Computed values

Compound  Space group  Case  Method  Remark  Result
CrGeF6  R-3  -  MACE-MPA-0 (machine-learned potential)  doubtful: this method may have relaxed the cell to another structure than the given one; without LO-TO splitting  highest-frequency Γ mode without LO–TO splitting 599 cm⁻¹
Mg3HgS4  Cmmm  +5.4% shear strain between [100] and [010]  optB86b-vdW  -  calculated bandgap 0.19 eV